DFT results

We ran DFT-PBEsol on a substitutional P impurity at the N site in Co<sub>8</sub>N [Fm-3m] (1 in 4) and found that its substitutional energy is 1.2 eV.
When a substitutional Sn impurity at the Ga site (site 2 of 2) in Ga<sub>3</sub>Sc<sub>5</sub>N<sub>8</sub> [P2/m] (1 in 6) is calculated with DFT (LDA) (remark: doubtful: it includes the strain energy of another functional's geometry), the substitutional energy is 1.4 eV.
When a substitutional Nb impurity at the Mo site (next to 2 Mo and 6 Ta) in Mo<sub>3</sub>Ta<sub>5</sub> [Pmm2] (1 in 12) is calculated with PET-OMAD-S (machine-learned potential), the substitutional energy is 0.3 eV.
When a substitutional Rh impurity at the Sn site in orthorhombic SnS [Pnma] (1 in 16) is calculated with DFT-PBEsol, the substitutional energy is 1.5 eV.